Q: What does r2SCAN give for La2MgPd in P4/mmm, no. 123?
A: The real part of the dielectric constant at a wavelength of 633 nm is -2.3 and the optical dielectric constant (imaginary part, 633 nm) is 15.